Simulation summary

At the PBEsol on HSE06 geometries level, Ga on Si's site next to interstitial Mn in diamond cubic Si in Fd-3m (charge 0, spin 2, about Cs symmetry, nucleus: Si with 4 Si at 2.34 to 2.43 Å and 1 Mn at 2.45 Å, 2.45 Å from the atom with the most spin) (remark: the isotropic part lacks core polarization) shows an isotropic ²⁹Si hyperfine coupling a of 12.0 MHz and an axial ²⁹Si hyperfine coupling b (A∥ = a + 2b) of 1.27 MHz.

According to DD-PBE0 on HSE06 geometries, an oxygen–silicon divacancy (V_O–V_Si) in zircon-type ZrSiO4 (charge -1, spin 1/2, about C1 symmetry, nucleus: Si with 4 O at 1.62 to 1.63 Å, 3.74 Å from the atom with the most spin) (remark: this charge is never the stable one; the isotropic part lacks core polarization) has an isotropic ²⁹Si hyperfine coupling a of -24.6 MHz and an axial ²⁹Si hyperfine coupling b (A∥ = a + 2b) of -2.74 MHz.

According to r2SCAN on HSE06 geometries, a pair made of oxygen replacing arsenic and silicon replacing gallium (O_As–Si_Ga) in zinc-blende gallium arsenide (charge -1, spin 1/2, about Cs symmetry, nucleus: Si with 1 O at 1.60 Å and 3 As at 2.37 to 2.50 Å, part of the defect, 3.8 Å from the atom with the most spin) (remark: this charge is never the stable one; rough, as it's sensitive to the k-mesh; the isotropic part lacks core polarization) has an isotropic ²⁹Si hyperfine coupling a of 0.24 MHz and an axial ²⁹Si hyperfine coupling b (A∥ = a + 2b) of 0.12 MHz.

According to r2SCAN on HSE06 geometries, a pair made of nitrogen replacing oxygen and nitrogen replacing oxygen (N_O–N_O) in zircon-type hafnium silicate (charge +1, spin 1/2, about C1 symmetry, nucleus: Si with 3 O at 1.62 Å and 1 N at 1.76 Å, 2.56 Å from the atom with the most spin) (remark: a lower, rearranged state exists; the isotropic part lacks core polarization) has an isotropic ²⁹Si hyperfine coupling a of -65.0 MHz and an axial ²⁹Si hyperfine coupling b (A∥ = a + 2b) of -6.58 MHz.

At the r2SCAN on HSE06 geometries level, Sc on Si's site in Si2N2O in Cmc21 (charge +1, spin 1, about C1 symmetry, nucleus: Si with 1 O at 1.61 Å and 3 N at 1.71 to 1.75 Å, 1.75 Å from the atom with the most spin) (remark: the isotropic part lacks core polarization) shows an isotropic ²⁹Si hyperfine coupling a of 14.3 MHz and an axial ²⁹Si hyperfine coupling b (A∥ = a + 2b) of -0.22 MHz.

According to DD-PBE0 on HSE06 geometries, B on C's site next to Mg on Si's site in 4H-SiC in P63mc (4H polytype, charge -2, spin 1/2, on the quasi-cubic site of C and the quasi-cubic site of Si, about C3v symmetry, nucleus: Si with 4 C at 1.89 to 1.91 Å, 2.89 Å from the atom with the most spin) (remark: the isotropic part lacks core polarization) has an isotropic ²⁹Si hyperfine coupling a of -21.1 MHz and an axial ²⁹Si hyperfine coupling b (A∥ = a + 2b) of -0.26 MHz.

According to PBEsol on HSE06 geometries, a pair made of germanium replacing silicon and tin replacing silicon (Ge_Si–Sn_Si) in α-quartz silica (charge -1, spin 1/2, about C1 symmetry, nucleus: Si with 4 O at 1.58 to 1.63 Å, 3.34 Å from the atom with the most spin) (remark: a lower, rearranged state exists; the isotropic part lacks core polarization) has an isotropic ²⁹Si hyperfine coupling a of -16.5 MHz and an axial ²⁹Si hyperfine coupling b (A∥ = a + 2b) of -0.83 MHz.

At the DFT-HSE06 level, vanadium (V, which isn't a vacancy) on Si's site in beta-Si3N4 in P63/m (charge -2, spin 3/2, about Cs symmetry, nucleus: Si with 4 N at 1.66 to 1.75 Å, 3.18 Å from the atom with the most spin, mean of 2 alike) (remark: the isotropic part lacks core polarization) shows an isotropic ²⁹Si hyperfine coupling a of -14.8 MHz and an axial ²⁹Si hyperfine coupling b (A∥ = a + 2b) of -0.70 MHz.

At the PBEsol on HSE06 geometries level, Ga on Si's site next to a vacancy of Si in zinc-blende SiGe in F-43m (an ordered alloy, charge 0, spin 1/2, about C1 symmetry, nucleus: Si with 4 Ge at 2.38 to 2.40 Å, 2.4 Å from the atom with the most spin) (remark: the isotropic part lacks core polarization) shows an isotropic ²⁹Si hyperfine coupling a of -8.01 MHz and an axial ²⁹Si hyperfine coupling b (A∥ = a + 2b) of -3.26 MHz.

At the DD-PBE0 on HSE06 geometries level, a pair made of germanium replacing yttrium and silicon replacing yttrium (Ge_Y–Si_Y) in cubic yttrium oxide in Ia-3, No. 206 (charge +1, spin 1/2, on the Y site with 6 O at a mean 2.28 Å and the Y site with 6 O at a mean 2.28 Å, about C1 symmetry, nucleus: Si with 4 O at 1.66 to 1.69 Å, part of the defect, 3.97 Å from the atom with the most spin) (remark: this charge is never the stable one; the isotropic part lacks core polarization) shows an isotropic ²⁹Si hyperfine coupling a of -0.84 MHz and an axial ²⁹Si hyperfine coupling b (A∥ = a + 2b) of 0.20 MHz.

At the DFT-HSE06 level, a pair made of silicon replacing boron and a vacancy on the boron sublattice (Si_B–V_B) in hexagonal boron nitride (at the measured lattice, charge -3, spin 1/2, about C1 symmetry, nucleus: Si with 3 N at 1.69 to 1.80 Å, part of the defect and with the most spin) (remark: the isotropic part lacks core polarization) shows an isotropic ²⁹Si hyperfine coupling a of -722 MHz and an axial ²⁹Si hyperfine coupling b (A∥ = a + 2b) of -58.8 MHz.

According to PBEsol on HSE06 geometries, a pair made of silicon replacing lanthanum and a vacancy on the lanthanum sublattice (Si_La–V_La) in A-type lanthanum oxide (charge -1, spin 1/2, about C1 symmetry, nucleus: Si with 4 O at 1.63 to 1.68 Å and 1 La at 3.25 Å, part of the defect, 3.85 Å from the atom with the most spin) (remark: this charge is never the stable one; the isotropic part lacks core polarization) has an isotropic ²⁹Si hyperfine coupling a of 0.33 MHz and an axial ²⁹Si hyperfine coupling b (A∥ = a + 2b) of -0.22 MHz.